Simulation summary

formula  functional  remark  dissociation energy D_0 [eV]
gas-phase dissociation RuEt(CO)2⁺ → RuEt(CO)⁺ (rearranged) + CO  ωB97M-V//ωB97X-D3(BJ)  not checked against measurements; a ground state's spin is unsure  1.69